Calculated properties

With WC, we obtain for HfZrN2 (C2/m, no. 12) ((001) in-plane biaxial strain of +1%) a DOS within ~0.4 eV of EF of 0.308 states/eV per atom.
Calculations on HfCo4Ge6 (I-42m, no. 121) with PBEsol yield a DOS within ~0.4 eV of EF of 0.525 states/eV per atom.
Calculations on Ge5C7 (Cm, no. 8) (-3.6% (001) biaxial strain, out-of-plane dimension fixed) with rSCAN yield a DOS within ~0.4 eV of EF of 0.173 states/eV per atom.
With PBEsol, we obtain for Pt2NiCu9 (Cmmm, no. 65) a DOS within ~0.4 eV of EF of 0.591 states/eV per atom.